DFT results

Crystal & Symmetry & System & Method & Remark & Formation energy [eV] \\
\hline
tetragonal AsGe$_{5}$La$_{8}$ & I$\bar{4}$ & neutral As-on-Ge antisite defect (site 1 of 2), pure-element reservoirs, 28-atom supercell & PET-MAD-S 1.6 (machine-learned potential) & - & -1.59 \\
ScHfIrRh & F-43m & neutral Rh vacancy, 32-atom cell, from the pure elements & DFT-HSE06 & doubtful: it includes the strain energy of another functional's geometry & 1.49 \\
rhombohedral magnesium vanadium zirconium oxide (MgV$_{2}$ZrO$_{6}$) & R3 & neutral O vacancy defect (site 2 of 2), pure-element reservoirs, 40-atom supercell & DFT-HSE06 & doubtful: it includes the strain energy of another functional's geometry & 6.17 \\
Si3Ge2Sn & Pm & neutral Sn-on-Si antisite (site 3 of 6), 24-atom cell, from the pure elements & DFT-PBEsol & - & 0.22 \\
tetragonal Nb-V-Al compound NbVAl$_{2}$ & P4/mmm & neutral vanadium vacancy defect, pure-element reservoirs, 32-atom supercell & DFT-r2SCAN & - & 1.30 \\
trigonal Hf-Cu-Zn compound Hf$_{2}$CuZn$_{6}$ & P$\bar{3}$m1 & neutral Zn-on-Hf antisite defect, pure-element reservoirs, 27-atom supercell & DFT-HSE06 & doubtful: it includes the strain energy of another functional's geometry & 1.01 \\
monoclinic rubidium thallium indium iodide (RbTlIn$_{2}$I$_{4}$) & P2/m & neutral In-on-Tl antisite defect, pure-element reservoirs, 32-atom supercell & DFT (LDA) & doubtful: it includes the strain energy of another functional's geometry & 0.38 \\
trigonal BrCrSe & P3m1 & neutral Se vacancy defect, pure-element reservoirs, 27-atom supercell & DFT-r2SCAN & doubtful: it includes the strain energy of another functional's geometry & 2.67 \\
tetragonal As$_{2}$Ga$_{4}$InP$_{3}$ & I$\bar{4}$m2 & neutral native P interstitial, pure-element reservoirs, 30-atom supercell & r²SCAN+rVV10 & - & 3.39 \\
ZrNi5Al4 & P4/mmm & neutral Zr vacancy, 40-atom cell, from the pure elements & PET-OMat-S (machine-learned potential) & - & 2.40 \\
monoclinic niobium tin platinum sulfide (NbSnPt$_{2}$S$_{8}$) & C2/m & neutral Sn-on-Pt antisite defect, pure-element reservoirs, 24-atom supercell & rVV10 & doubtful: the cells may differ in a second way, such as a distortion that only some of them made, so their differences needn't come from the stated change & -0.26 \\
trigonal AsB$_{6}$P$_{2}$Sb$_{3}$ & P3m1 & neutral P-on-As antisite defect, pure-element reservoirs, 48-atom supercell & SOGGA & doubtful: it includes the strain energy of another functional's geometry & -0.45 \\
Te3Se4 & C2/m & neutral Se-on-Te antisite (site 1 of 2), 35-atom cell, Te-rich & r²SCAN+D3(BJ) & - & 0.10 \\
rhombohedral K-Na-Tl compound K$_{8}$Na$_{3}$Tl$_{13}$ & R$\bar{3}$m & neutral Na-on-Tl antisite defect (next to 4 K, 2 Na and 6 Tl), pure-element reservoirs, 24-atom supercell & DFT-HSE06 & doubtful: it includes the strain energy of another functional's geometry & 0.64 \\
orthorhombic plutonium iodide (PuI$_{3}$) & Cmcm & neutral Pu vacancy defect, supercell size: 24 atoms, chemical potential limit: Pu-rich & SevenNet-l3i5 (machine-learned potential) & doubtful: it includes the strain energy of another functional's geometry & 5.30 \\
orthorhombic strontium vanadium nitride (Sr$_{3}$VN$_{3}$) & Cmcm & neutral N vacancy defect (site 1 of 2), pure-element reservoirs, 28-atom supercell & DFT-r2SCAN & - & 4.04 \\
rhombohedral AsP$_{3}$ & R3 & neutral H at an interstitial site, supercell size: 36 atoms, chemical potential limit: As-rich & DFT-HSE06 & doubtful: it includes the strain energy of another functional's geometry & 1.13 \\
ScRhGaAl4 & P4/mmm & neutral Rh vacancy, 28-atom cell, from the pure elements & MS-B86bl & doubtful: it includes the strain energy of another functional's geometry & 3.52 \\
Ti4AlSiN2 & P-6m2 & neutral N-on-Si antisite, 32-atom cell, from the pure elements & DFT-PBEsol & - & 1.41 \\
AuGeAs2 & I-42d & neutral Au vacancy, 32-atom cell, from the pure elements & PET-OMat-S (machine-learned potential) & - & 1.04 \\
platinum palladium selenide (Pt$_{3}$PdSe$_{8}$) & - & neutral Pt-on-Pd antisite defect in a sheet, pure-element reservoirs, 48-atom supercell & DFT-HSE06 & - & -0.61 \\
WMo3Se7Te & Pm & neutral W-on-Mo antisite (next to 6 Se), 24-atom cell, from the pure elements & rev-vdW-DF2 & doubtful: it includes the strain energy of another functional's geometry & 0.39 \\
Mo2Se3Te & - & neutral Te vacancy in a sheet, 36-atom cell, from the pure elements & DFT-r2SCAN & - & 2.12 \\
tetragonal Sc-Rh-Au compound Sc$_{3}$RhAu$_{2}$ & P4/mmm & neutral Au-on-Rh antisite defect, pure-element reservoirs, 24-atom supercell & DFT-r2SCAN & - & 0.54 \\